DFT results

(101) surface of α-cristobalite SiO2 with 4.9 Q³ silanols per nm², reaction O-SiH3* + iPrOH → O-SiH2(OiPr)* + H2 (co-reactant's ligand exchange; following O-H* + SiH3(NiPr2) → O-SiH3* + HNiPr2; the grafted Si is bonded to one O of the surface), 1.63 nm² cell | HSE06-D3(BJ)//r2SCAN+rVV10 with a ωB97M-V cluster correction (remark: not checked against measurements) | reactant adsorption energy (negative if bound): -0.88 eV | reaction energy after byproduct desorption, relative to the separated reactants: -1.39 eV | energy change on going from infinitely separated reactants to surface-bound products, before any desorb: -1.45 eV | gaseous product desorption energy: 0.06 eV